Calculated properties

When a Sn$_{Hf}$-Nb$_{Hf}$ pair in monoclinic hafnium(IV) oxide (charge -2, spin 1/2, about C1 symmetry, nucleus: Nb with 7 O at 1.95 to 2.28 Å, part of the defect and with the most spin) is calculated with hybrid DFT (HSE06), the Voronoi atomic spin population ρ is 0.767 electrons, the s-orbital spin population in the atom's PAW sphere is 0.005 electrons, the net p-electron spin within the atom's projector augmented-wave sphere is 0.006 electrons and the d-orbital spin population in the atom's PAW sphere is 0.749 electrons.

When the removal of one surface atom as TiI4(g) on bare TiN(100) following iodine adsorption, 11.2 × 10¹⁴ cm⁻² I added (simulation cell with a 0.71 nm² cross-section parallel to the surface) is calculated with RPBE//r²SCAN+rVV10 (remark: not checked against measurements; a rebuilt layer, which a real surface needn't reach; an upper bound), the removal energy of the most easily removed site found, with surface species providing any ligands is -1.96 eV.

When a Ga atom (bonded to 4 O; 3.15 Å from the defect) at an O vacancy holding one H (charge +1; as H on metal; the missing O was bonded to 2 Ga and 1 Zn; nearest metals Ga at 1.8 Å, Zn at 2.0 Å, Ga at 2.8 Å, Zn at 3.3 Å and Ga at 3.5 Å) in a-InGaZnO (In:Ga:Zn = 1:3:2) is calculated with DFT (r2SCAN) (remark: such values missed their lab check; a learned potential made the glass; includes a lasting rearrangement of the glass), the C_Q(⁷¹Ga) is 13.6 MHz and the quadrupolar asymmetry parameter η$_{Q}$ is 0.87.

When a Ga$_{i}$-In$_{Ga}$ pair in α-gallium mononitride (charge +1, atom: N with 3 Ga at 1.92 to 1.94 Å and 1 In at 2.11 Å, 2.1 Å from the defect) is calculated with HSE06 ΔSCF on r²SCAN geometries (remark: such values missed their lab check), the N 1s binding energy shift with respect to the pristine bulk is 0.23 eV.

We ran r²SCAN+rVV10 on an isolated Sn adatom at a close-packed step edge of V(110) (remark: this method missed its lab check on barriers; the search for paths was incomplete) and found that its activation energy for adatom hopping along the foot of the step is 0.276 eV and its activation energy for hopping down over the step edge, starting at the upper edge is 0.992 eV.

We ran hybrid DFT (HSE06) on Ga on Si's site next to Ga on Si's site in 4H-SiC in P63mc (in its lowest form at each charge) (remark: the spin is unsure; not checked against measurements) and found that its defect relaxation volume for q = 0 is 8.5 Å³, its slope of the defect formation energy versus biaxial strain in the (001) plane (tensile positive) for charge state 0 is -144 meV/%, its dE_f/dε for uniaxial stress ∥ [100] (ε > 0 in tension, q = 0, min. over orientations) is -116 meV/% and its strain sensitivity of the defect formation energy under [100] uniaxial tensile stress, signed maximum over orientations (q = 0) is 62 meV/%.

When the Be$_{Si}$ defect in titanium disilicide in Fddd (chemical-potential range limited by precipitation of the pure elements or by vacancies forming spontaneously, without other compounds as competing phases) is calculated with optB86b-vdW on r²SCAN geometries (remark: not checked against measurements), the heat of solution of bulk beryllium at the Ti-rich limit is 0.29 eV and the heat of solution of bulk beryllium at the Si-rich limit is 1.11 eV.

We ran r²SCAN molecular dynamics on the recoil ejection of HCl from the surface of α-quartz SiO$_{2}$(0001), initially bare and closed by siloxane bridges, with 7.0 HCl per nm² added (kick along the outward normal to the group HCl as a whole, which has no covalent bonds to the surface and whose Cl is outermost, 1.44 nm² cell at 0 K, one trajectory after a recoil of 0.1972 eV, the departing fragment being the kicked atoms with any ligands that hung on them, less any that have broken away) (remark: may be off, as the trajectory didn't conserve energy well) and found that its E$_{⊥}$ of the departing fragment at 49.3 fs is 0.19 eV, its E$_{⊥}$ of the departing fragment at 100.3 fs is 0.17 eV, its E$_{⊥}$ of the departing fragment at 157.3 fs is 0.13 eV, its E$_{⊥}$ of the departing fragment at 226.3 fs is 0.08 eV, its E$_{⊥}$ of the departing fragment at 314.8 fs is 0.05 eV and its E$_{⊥}$ of the departing fragment at 403.3 fs is 0.08 eV.

When F-43m GaAs with [Ca_Ga] = 1.4×10²¹ cm⁻³ (6.25% of Ga sites) (neutral dopants in a periodic supercell, undoped r2SCAN lattice parameters, without SOC) is calculated with HSE06 on r²SCAN geometries (remark: this method missed its lab check), the rigid-band blue shift of the absorption edge of the undoped host at the same hole density is 0.652 eV, the rigid-band m*$_{opt}$ of the dopant-free host at matched hole concentration is 0.428 mₑ and the bare plasma energy for the same number of holes in the rigid bands of the undoped host is 2.10 eV.

We ran HISS on O_2Ge≡Si• near the interface of SiO$_{2}$ on Ge(001) (1.1 Å into the amorphous SiO2 from interface 2, total charge 0, reaction: Si• + NH3 → Si-NH2 + H) (remark: one path at one site in one model; the bonds that change differ from those named; the released atom ends up bonded, not free; an end point may not be fully relaxed; the path dips below its end; the products have a lower arrangement; not checked against measurements) and found that its ΔE$_{FS}$ vs. DB⁰ + NH$_{3}$(g) is -0.04 eV.

We ran harmonic transition-state theory on rev-vdW-DF2 on the reaction SiI3CH3* → CH3* + SiI3* on Si-terminated Mo5Si3(110) (remark: this method missed its lab check on barriers; only an estimate, as no saddle converged) and found that its log10 of the forward rate constant in s⁻¹ at 200 °C is 7.8, its log10 of the forward rate constant in s⁻¹ at 300 °C is 8.6, its log10 of the forward rate constant in s⁻¹ at 400 °C is 9.1, its log10(k$_{rev}$/s⁻¹) at 300 °C, per site at unit coverages is -0.8 and its common logarithm of the reaction probability per molecule striking the surface from the gas at 300 °C is -1.8.

When the reaction Pt(CH3)3Cp(g) + 8 NH3(g) → Pt(s) + 8 HCN(g) + 15 H2(g) is calculated with optB88-vdW//rev-vdW-DF2 (remark: this method missed its lab check, putting depositions too far uphill), the ΔE$_{rxn}$ (electronic) is 15.47 eV, the thermodynamic driving force as ΔG of reaction at 200 °C, each gas at 1 bar is 3.57 eV, the thermodynamic driving force as ΔG of reaction at 300 °C, each gas at 1 bar is 1.78 eV and the thermodynamic driving force as ΔG of reaction at 400 °C, each gas at 1 bar is -0.05 eV.

When an O atom (bonded to 3 In and 1 Ga; 2.72 Å from the defect) at an O vacancy holding one H (charge +1; as H on metal; the missing O was bonded to 3 In and 1 Ga; nearest metals Ga at 1.8 Å, In at 2.2 Å, In at 2.3 Å, In at 2.8 Å and Ga at 3.4 Å) in In-Ga-O in the amorphous phase (In:Ga at. ratio 3:1) is calculated with DFT (r2SCAN) (remark: such values missed their lab check; a learned potential made the glass), the ¹⁷O quadrupole coupling constant (C_Q) is 2.31 MHz and the quadrupolar asymmetry parameter η$_{Q}$ is 0.66.

When germanium–germanium bond cleavage of Ge(OGeH$_{3}$)$_{3}$–GeH$_{3}$ by HF$_{2}$⁻ in water, modelling germanium under its native oxide (associative attack at 1 molar etchant, with 3 more water molecules included explicitly) is calculated with ωB97M-V/C-PCM//B3LYP-D4 (remark: this method missed its lab check; no saddle was found, so a constrained structure stands in for it), the ΔG(TS2, Ge–Ge cleavage) vs. separated reactants at 25 °C is 148.2 kJ/mol.

When a Si dangling bond (backed by three Si, a model of the Pb1 centre) near the interface of Si(001)/SiO$_{2}$ system (0.6 Å into the Si from interface 2, total charge -1, reaction: Si-H → bare Si + H in a nearby bond) is calculated with DFT (r2SCAN) (remark: one path at one site in one model; more than one step, with one saddle converged; the same calculation in HSE06 missed its lab check), the energy of the transition state relative to the neutral passivated site alone and an electron at the conduction edge of Si is 2.81 eV.

We ran DFT (r2SCAN) on an O atom (bonded to 4 Zn; 3.96 Å from the defect) at interstitial H (charge +1; as a hydroxyl; nearest metals Zn at 2.2 Å, Zn at 2.3 Å, Zn at 2.4 Å, Zn at 2.5 Å and Zn at 2.6 Å) in In-Zn-O in the amorphous phase (In:Zn at. ratio 1:5) (remark: such values missed their lab check; a learned potential made the glass) and found that its ¹⁷O quadrupole coupling constant (C_Q) is -1.40 MHz and its quadrupolar asymmetry parameter η$_{Q}$ is 0.81.